Crystal & Case & Theory & d(Ir–C) at the transition state for the bond being cleaved [Å] & TS imaginary mode frequency with a frozen slab (absolute value) [1/cm] & net Bader charge on the adsorbate in the activated complex [e] & Zero-point energy contribution to the forward activation barrier [eV] \\
\hline
Ir(CH$_2$CHCH$_2$)(CO)$_3$_ads → Ir(CH$_2$CHCH$_2$)(CO)$_2$_ads + CO_ads on the Ir(211) slab (areal density of preadsorbed CO = 7.7 nm⁻²) & 1.82 nm² cell & rev-vdW-DF2 & 2.61 & 49 & -0.13 & -0.01 \\